{"compound": "AuSn2", "space_group": "Fm-3m, #225", "system": "keeping the IrSn2 lattice", "method": "r2SCAN", "density of states within about 0.2 eV of the Fermi level [states/eV per atom]": 0.430, "mean Fermi velocity [10⁵ m/s]": 10.61}
{"compound": "Si2GeC", "space_group": "Cm, #8", "method": "r2SCAN", "density of states within about 0.2 eV of the Fermi level [states/eV per atom]": 0.098}
{"compound": "HfMoTiN3", "space_group": "Imm2, #44", "method": "r2SCAN", "density of states within about 0.2 eV of the Fermi level [states/eV per atom]": 0.373}
{"compound": "Al6SiGe", "space_group": "P-6m2, #187", "system": "-1.5% [1-100] uniaxial strain", "method": "LAK", "remark": "doubtful: the k-mesh, or the interpolation on it, may be too coarse", "density of states within about 0.2 eV of the Fermi level [states/eV per atom]": 0.435}
{"compound": "ZnHgSTe", "space_group": "Pmm2, #25", "system": "shear strain of +3% between the [100] and [001] directions", "method": "PBEsol", "remark": "without LO-TO splitting", "highest zone-center phonon frequency [cm-1]": 243}
{"compound": "RuNiAl2", "space_group": "Cmmm, #65", "system": "+1% [100] uniaxial strain", "method": "r2SCAN", "density of states within about 0.2 eV of the Fermi level [states/eV per atom]": 0.220}
{"compound": "C15 MgZn2", "space_group": "Fd-3m, #227", "method": "PBEsol", "lattice constant a [Å]": 7.255, "density [g/cm³]": 5.395, "mean distance to the nearest neighbour [Å]": 2.713, "experiment": "MgZn2 (η', distorted Ni2In (B8_2) type, P21/m): density = 4.34 g/cm³ (density from lattice constants, precipitate in Al-Zn-Mg alloy, electron diffraction)"}
{"compound": "AlSnTe2", "space_group": "P4/mmm, #123", "method": "PET-OMat-S (machine-learned potential)", "volume [Å³/atom]": 29.4}